Calculated properties

reaction PhEt* + O* → cyclo[C(CHCH3)CHCHCHCHCH]* + OH* on Mo(111), PhEt: ethylbenzene by harmonic transition-state theory on rev-vdW-DF2 (remark: this method missed its lab check on barriers) -> log10 of the forward rate constant in s⁻¹ at 200 °C, per site at unit coverages 6.5, log10 of the forward rate constant in s⁻¹ at 300 °C, per site at unit coverages 7.6, log10 of the forward rate constant in s⁻¹ at 400 °C, per site at unit coverages 8.4, log10 kb (s⁻¹ per site, unit coverages) at 300 °C 9.2
surface decomposition of Ru(CH2CHCH2)* to Ru* + CH2CHCH2* over Ru(0001) by harmonic transition-state theory on r2SCAN+rVV10//rev-vdW-DF2 (remark: the same calculation in rev-vdW-DF2 missed its lab check on barriers) -> log10 of the forward rate constant in s⁻¹ at 200 °C 8.7, log10 of the forward rate constant in s⁻¹ at 300 °C 9.2, log10 of the forward rate constant in s⁻¹ at 400 °C 9.5, log10 kb (s⁻¹ per site, unit coverages) at 300 °C 8.0